Computed values

interstitial H in amorphous Sn-Zn oxide (Sn:Zn = 1:2)
functional: HSE06
remark: a learned potential made the glass; not checked against measurements; leaves out levels buried in the valence band; some of its traps are shallow in r2SCAN, and may ionise in a larger cell
site-to-site scatter (1σ) of the occupied KS defect level, charge state -1, hydroxyl and two trapped electrons: 0.37 eV

hydrogen interstitial defect in a-In-Sb-O, In/Sb = 5/1
functional: HSE06
remark: a learned potential made the glass; not checked against measurements; leaves out levels buried in the valence band; some of its traps are shallow in r2SCAN, and may ionise in a larger cell
site-to-site scatter (1σ) of the occupied KS defect level, charge state -1, hydroxyl and two trapped electrons: 0.44 eV